Calculated properties

With hybrid DFT (HSE06), we obtain for V_As near the Al2O3/In0.5Ga0.5As(110) interface (9.1 Å into the In0.5Ga0.5As from interface 2, the lower (110) face of In0.5Ga0.5As against Al2O3, at a site bonded to 2 Ga + 2 In) (remark: one site in one model; a metastable level; this method missed its lab check) a transition level above valence band of In0.5Ga0.5As (+3/+2) of 0.05 eV, a transition level below conduction band of In0.5Ga0.5As (+3/+2) of 0.47 eV, a transition level above valence band of amorphous Al2O3 (+3/+2) of 3.42 eV, a transition level below conduction band of amorphous Al2O3 (+3/+2) of 2.01 eV, a transition level above valence band of In0.5Ga0.5As (0/-1) of 0.50 eV and a transition level below conduction band of In0.5Ga0.5As (0/-1) of 0.02 eV.